Computed values

| Formula | Symmetry | Case | Functional | Remark | Result |
|---|---|---|---|---|---|
| hexafluoroacetylacetone (enol) adsorbed on a free monolayer of MoS2, with one top S in 16 missing | - | coverage 0.72 per nm², intact | HSE06-D3//r²SCAN+rVV10 | not checked against measurements | adsorption energy, defined as E(adsorbate/surface) − E(surface) − E(free adsorbate) -0.66 eV |
| TaC | Fm$\bar{3}$m, #225 | Zn$_{Ta}$ center | optB86b-vdW on r²SCAN geometries | not checked against measurements | heat of solution of zinc (references: bulk Zn and bulk Ta) 3.66 eV |
| gaseous SiH2(NsBu2) | - | name: (di-sec-butylamido)dihydridosilicon | binary-encounter-Bethe (BEB) theory on Hartree-Fock orbitals with an ωB97M-V threshold | not checked against measurements | total electron impact ionisation cross-section at 8 eV 0.277 Å²; total electron impact ionisation cross-section at 10 eV 0.696 Å²; total electron impact ionisation cross-section at 12 eV 1.22 Å²; total electron impact ionisation cross-section at 15 eV 3.29 Å²; total electron impact ionisation cross-section at 20 eV 9.09 Å²; total electron impact ionisation cross-section at 30 eV 17.9 Å² |
| amorphous In-Ga-Zn oxide (In:Ga:Zn = 2:1:2) | - | In atom (bonded to 6 O; 3.73 Å from the defect) at an O vacancy holding two H (charge 0; as two H on metals; the missing O was bonded to 2 In and 2 Zn; nearest metals In at 2.2 Å, In at 2.2 Å, Zn at 2.6 Å, Zn at 3.1 Å and In at 3.7 Å) | HSE06 on r²SCAN geometries | such values missed their lab check, which had only other elements; a learned potential made the glass | C_Q (e²qQ/h) of ¹¹⁵In -368 MHz |
| Cu_3 cluster on α-cristobalite SiO$_{2}$(101) functionalized with Cl at 4.9 per nm² | - | lowest form found, unreacted with the surface | r²SCAN+rVV10 | this method missed its lab check | island binding energy per atom with respect to well-separated adatoms (> 0 if bound) 1.46 eV; energy to remove one atom from the cluster as an isolated adatom 1.62 eV; E$_{form}$ per atom (vs. bulk metal) 2.38 eV; cluster binding energy per atom with respect to atoms in vacuum (> 0 if bound) 1.75 eV |
| the aqueous cleavage of the Si-O bond of Si(CH3)2(OH)-OSiH3 (a cluster model of a low-k organosilicate) by HF2⁻ | - | 3 further explicit waters, etchant at 1 mol/L, associative path | ωB97M-V/SMD//B3LYP-D4 | this method missed its lab check | gas-phase electronic contribution to the activation free energy at 25 °C -54.8 kJ mol⁻¹; implicit solvation term in ΔG‡ (25 °C) 63.2 kJ mol⁻¹; ΔZPE term of the free-energy barrier ΔG‡ at 25 °C 9.5 kJ mol⁻¹; thermal enthalpy part of the Gibbs energy barrier at 25 °C -0.1 kJ mol⁻¹; entropic barrier −TΔS‡ at 25 °C 52.1 kJ mol⁻¹ |
| asymmetric 45.0° grain boundary (4 -4 1)/(-1 -14 10) (Σ99) in fluorite CoSi2 | - | - | PBEsol + Landauer transport | the same calculation in r2SCAN missed its lab check on pure metals' clean boundaries | AR 2.13 fΩ m²; average reflection probability R for electrons incident from the (4 $\bar{4}$ 1) grain 63.5 %; average reflection probability R for electrons incident from the ($\bar{1}$ $\bar{1}$4 10) grain 63.2 %; Landauer conductance per unit area 0.2967 ×10¹⁵ S/m² |
| the Σ7 (111) twist grain boundary in fluorite NiSi2 | - | - | RPBE | not checked against measurements | E$_{GB}$ 0.689 J/m2 |
| β-Ga$_{2}$O$_{3}$ | C2/m, #12 | As$_{O}$ center, charge 0, spin 1/2, on the O site with 3 Ga at a mean 1.91 Å, about Cs symmetry, nucleus: Ga with 4 O at 1.84 to 1.87 Å, 3.02 Å from the atom with the most spin, mean of 2 alike | PBEsol on HSE06 geometries | this charge is never the stable one; the isotropic part lacks core polarization | isotropic hf interaction constant a of ⁶⁹Ga -17.1 MHz; ⁶⁹Ga anisotropic hyperfine parameter b (A∥ = a + 2b) 1.88 MHz |
| Mo-doped m-HfO$_{2}$ (space group P21/c), 12.5% Mo and 6.25% charge-compensating vacancies on the cation sites | - | stress-free, one quasi-random Hf26Mo4O64 cell | LDA | - | mean static dielectric constant at fixed strain 19.3; lowest principal low-frequency permittivity at constant strain, electronic plus ionic 16.0; middle principal static relative permittivity at fixed strain 20.6; highest principal component of the static clamped-strain permittivity 21.3 |
| alpha-Al2O3 | R-3c | interstitial Mg, charge +2, no free-carrier scattering, 1e20 defects/cm³, 300 K, relaxation-time approximation | PBEsol (partly with r²SCAN force constants) + T-matrix and Boltzmann transport | the same calculation in r2SCAN missed its lab check on dopants that give free carriers; the defect's scattering is probably a little low | phonon frequency at 50% cumulative lattice thermal conductivity 4.1 THz; Λ$_{ph}$ at 50% cumulative κ$_{ph}$ 62 nm |
| free-standing ZrO$_{2}$ slab (parent phase: monoclinic P21/c, orientation: (110), cation layers: 8) | - | at +3% biaxial strain, bare | r²SCAN+rVV10 | not checked against measurements | bulk in-plane stress parallel to the 5.45 Å cell axis at the film's strain (negative if compressive) 7.76 GPa; bulk stress σ$_{yy}$ at the same strain (y in-plane and perpendicular to the 5.45 Å cell edge, tension positive) 10.73 GPa; abs(σ$_{xy}$) of the bulk at equal strain (x ∥ 5.45 Å cell edge, xy = film plane) 0.25 GPa; surface stress f along the 5.45 Å cell axis (f > 0 for tension) -1.10 N/m; surface stress σ$_{s}$ perpendicular to the 5.45 Å cell vector (negative if compressive) 1.00 N/m; shear surface stress along the 5.45 Å cell edge (absolute value) 0.19 N/m |
| 4H-SiC | P6$_{3}$mc, #186 | Ru$_{i}$ center | r²SCAN | the spin is unsure; a lower state may be missing | μ_Ru in the PAW sphere at defect charge state q = -1 0.33 μB |
| gas-phase reaction B(nBu)Cl2 → BCl2 + nBu | - | - | a collision-limit estimate on ωB97M-V//PBE0-D3(BJ) | not checked against measurements | upper limit of log10 k∞ (k∞ in s⁻¹) at 200 °C -28.6; upper limit of log10 k∞ (k∞ in s⁻¹) at 300 °C -20.1; upper limit of log10 k∞ (k∞ in s⁻¹) at 400 °C -14.1 |
| perovskite SrTiO3 with 1 Al for Ti and 1 Ta for Ti in 8 formula units | - | lowest arrangement found, stress-free, space group Pm, pseudocubic axes a ≤ b ≤ c | PBEsol on r²SCAN+rVV10 geometries | not checked against measurements | mean Born dynamical charge of oxygen in the a direction -3.02 e; mean oxygen dynamical effective charge along the b axis -3.02 e; mean cc component of the Born effective charge tensor of O -3.09 e |
| slab of hexagonal wurtzite GaN(0001) in contact on both sides with the (0001) surface of short-circuited cobalt electrodes | - | 8 cation planes thick, hcp Co strained to fit the film, abrupt single-domain model | LDA on r²SCAN+rVV10 geometries | not checked against measurements; an electrode reconstructed | out-of-plane electric field in the film (negative when opposite to the polarization) 2.3 MV/cm |
| otherwise clean (2×4)-reconstructed (001) surface of InP with mixed dimers | - | reaction AsH2C(CH3)3(g) + CH3* → AsHC(CH3)3* + CH4(g) (exchange with a surface group; the molecule's H atom bonds to the surface group's C atom, and the rest of the molecule stays on the surface) at a surface In atom, a neighbouring P bears H, 2.77 nm² cell | RPBE//r²SCAN+rVV10 | not checked against measurements; a higher saddle may lie on the way; the barrier may be largely the molecule's release from another site | transition-state energy relative to the adsorbed state 1.73 eV; ΔE$_{TS}$ with reactants at infinite separation as reference 1.80 eV; ΔE‡_rev (adsorbed products) 2.22 eV; overall kinetic barrier for reaction and desorption (largest cumulative climb between any state and a later one) 1.80 eV |
| gaseous GaMe(NiPr2) | - | name: (diisopropylamido)(methyl)gallium | ωB97M-V//ωB97X-D3(BJ) | - | Ga 4p component of the MO emptied upon vertical ionization 41 %; Ga 4s component of the MO emptied upon vertical ionization 27 %; C 2p component of the MO emptied upon vertical ionization 14 %; N 2p component of the MO emptied upon vertical ionization 4 %; ionized-orbital character not attributable to occupied free-atom shells (vertical ionization) 6 %; rms radius of the hole orbital for vertical ionization 1.8 Å |
| PtAl | P2$_{1}$3, #198 | freestanding 1.69 nm (111) film, 24 atomic layers, unlike faces with the top one Pt-terminated and cut 0.87 Å above the next Al layer | r²SCAN | - | N(E$_{F}$) 0.266 states/(eV atom) |
| isolated neutral Cr–Ba atom pair | - | lowest electronic state found, relative to the separate atoms | scalar-relativistic MP2 | not checked against measurements; far from CCSD(T), as second order isn't enough | interatomic potential energy U(r) at r = 1.5 Å 17.23 eV; interatomic potential energy U(r) at r = 1.6 Å 10.89 eV |
| zinc-blende CdS | - | Sn$_{S}$ center | r²SCAN with HSE06 band edges | a further charge may be stable | highest stable charge state 4 e; lowest stable charge state -1 e |
| DEA reaction of an isolated Rh(OAc) molecule yielding Rh⁻ and neutral OAc | - | - | B2GP-PLYP-D3(BJ)//ωB97X-D3(BJ) | not checked against measurements; an atom's spin-orbit lowering may be too small | 0 K thermochemical threshold energy 2.57 eV |
| borophosphosilicate glass with three B and two P to 14 Si (modelled as Si28B6P4O75) | - | one H2O molecule, at one cell's bottleneck, in a ring of 8 Si, 2 B, 1 P and 11 O atoms, centred 2.04 Å from the nearest atom of the undisturbed glass, closest contact H to O 1.58 Å | rev-vdW-DF2 on r²SCAN+rVV10 geometries | not checked against measurements; the glass is a bond-switching model; a lower path may be missing | permeation barrier (highest point on the lowest-barrier path through the glass, relative to the free gas) 0.32 eV; E$_{a}$ for diffusion (highest transition state on the easiest route through the glass vs. the most stable site) 0.87 eV |
| solution-phase reaction H$_{2}$O + Si(OH)(OSiH$_{3}$)$_{3}$ → SiH$_{3}$(OH) + Si(OH)$_{2}$(OSiH$_{3}$)$_{2}$ (solvent: water) | - | undissociated molecules at 1 mol/L in pure water, no explicit solvent | ωB97M-V/SMD//B3LYP-D4 | checked against only a few measurements | ΔG at 25 °C 3.9 kJ mol⁻¹; electronic energy difference ΔE$_{el}$ (products minus reactants) 19.4 kJ mol⁻¹ |